DFT results

HfMoN₂ (Pnnm), (100) slab, 10.1 Å thick layer by DFT (LDA) => near-Fermi-level density of states (DOS, window half-width ≈ 0.2 eV) 0.637 states/eV per atom
elemental rhodium, (311)-oriented film, roughly 11 Å in thickness, outermost Rh sites occupied by Pt by DFT-PBE => near-Fermi-level density of states (DOS, window half-width ≈ 0.2 eV) 1.374 states/eV per atom
LiRuIn₂ (Fm3̄m), (110) slab, 11.4 Å thick layer by DFT-PBE => near-Fermi-level density of states (DOS, window half-width ≈ 0.2 eV) 0.558 states/eV per atom
Cu2TeSe (P-6m2), (11-20) surface, 10.1 Å film by DFT-PBE => near-Fermi-level density of states (DOS, window half-width ≈ 0.2 eV) 0.606 states/eV per atom
cadmium monoxide, (110)-oriented film, roughly 8 Å in thickness, outermost Cd sites occupied by Hg by DFT-PBE (remark: doubtful) => near-Fermi-level density of states (DOS, window half-width ≈ 0.2 eV) 0.338 states/eV per atom
2H-NbS2 (P63/mmc), sheet, 4 layers by PBE+D3(BJ) => near-Fermi-level density of states (DOS, window half-width ≈ 0.2 eV) 0.852 states/eV per atom
BaHfO₂ (R3m), (112̄0) slab, 3.7 Å thick layer by DFT (LDA) (remark: doubtful) => near-Fermi-level density of states (DOS, window half-width ≈ 0.2 eV) 0.448 states/eV per atom
Th2Al, (101) film, about 9 Å thick, with In for the outermost Al by DFT-PBEsol => near-Fermi-level density of states (DOS, window half-width ≈ 0.2 eV) 1.189 states/eV per atom
SbBN2 (R3m) by DFT-PBEsol => near-Fermi-level density of states (DOS, window half-width ≈ 0.2 eV) 0.232 states/eV per atom, mean carrier speed at the Fermi energy 4.969 10⁵ m/s
TaNbN₂ (Pmc2₁), (010) slab, 11.5 Å thick layer by DFT-PBE => near-Fermi-level density of states (DOS, window half-width ≈ 0.2 eV) 0.420 states/eV per atom
PtCuAl4 (I422), (100) surface, 12.1 Å film by revPBE => near-Fermi-level density of states (DOS, window half-width ≈ 0.2 eV) 0.392 states/eV per atom
LaNiSi₂ (Cmcm) by DFT-r2SCAN => near-Fermi-level density of states (DOS, window half-width ≈ 0.2 eV) 0.405 states/eV per atom